Calculated properties

Q: What does ωB97M-V//ωB97X-D3(BJ) give for the gas-phase dissociation ZnH(SiMe3)⁺ → ZnH⁺ + SiMe3 (remark: not checked against measurements)?
A: The dissociation energy D_0 is 2.76 eV.

Task: estimate the ωB97M-V//r2SCAN+rVV10 with a CCSD(T) cluster correction result for the reaction Si2H5* → SiH* + SiH4(g) (elimination from an adsorbed fragment; the group's SiH3 leaves with one of its own H atoms) at two bonded surface atoms (Si-Si2H5 and Si-H) on otherwise H-covered Si(110) (1.25 nm² cell) (remark: not checked against measurements; no saddle was found).
Answer: E$_{act}$ 2.28 eV

Task: estimate the RPA+rSE@PBEsol//r2SCAN+rVV10 result for acetic acid adsorbed on bare α-Al2O3(0001) (non-dissociative adsorption, θ = 0.73 nm⁻²) (remark: at best metastable, as a reacted form is lower in r2SCAN+rVV10).
Answer: E$_{ads}$ (negative for stable adsorption) -1.62 eV

Q: What does rev-vdW-DF2 give for SiF$_3$* -> SiF$_2$* + F* on δ-Ni$_2$Si(100) with Ni termination, in the b < a < c setting (remark: not checked against measurements)?
A: The reaction energy for separately adsorbed reactants and products is 0.60 eV.

Task: estimate the DD-PBE0 on HSE06 geometries result for Si$_{\mathrm{i}}$ in 3C-silicon carbide (3C polytype, charge +1, spin 1/2, about Cs symmetry, nucleus: Si with 4 C at 1.85 to 1.97 Å and 1 Si at 2.48 Å, 2.48 Å from the atom with the most spin, mean of 2 alike) (remark: this charge is never the stable one; the state is in doubt).
Answer: N↑ − N↓ in the atom's Voronoi cell 0.039 electrons

Q: What does r2SCAN on HSE06 geometries give for the (N$_{\mathrm{O}}$–N$_{\mathrm{O}}$) defect complex in baddeleyite-type hafnia (charge +3, spin 1/2, on the O site with 3 Hf at a mean 2.08 Å and the O site with 3 Hf at a mean 2.08 Å, about C1 symmetry, nucleus: O with 4 Hf at 2.03 to 2.32 Å, 3.59 Å from the atom with the most spin)?
A: The ¹⁷O nuclear quadrupole coupling e²Qq/h is 0.91 MHz and the N↑ − N↓ in the atom's Voronoi cell is 0.012 electrons.

Task: estimate the optB88-vdW//rev-vdW-DF2 result for Hhfac adsorbed on Rh(211) (Hhfac: hexafluoroacetylacetone (enol)) (remark: the same calculation in rev-vdW-DF2 missed its lab check).
Answer: adsorption energy (negative values indicate binding) -2.24 eV and ΔE$_{form}$ (ref. H$_2$O(g), CH$_4$(g), HF(g), H$_2$(g)) 7.30 eV

Task: estimate the PBE0-D3(BJ)//ωB97X-D3(BJ) result for the vapor-phase elimination of atomic F from SF$_6$ to give SF$_5$ (remark: not checked against measurements).
Answer: ΔE$_{diss}$(0 K) 4.16 eV